SrBaO4 (C2/m) / MVS / hole effective mass (harmonic mean over directions) 2.922 m_0